| Compound | Space group | Functional | Remark | Ca₂GeO₄–Pb₂GeO₄ mixing energy (Fddd endmembers as reference) [meV per atom] |
|---|---|---|---|---|
| CaPbGeO4 | Fdd2 | hybrid DFT (HSE06) | doubtful: the cell and its end members may not have kept one structure | 0.965 |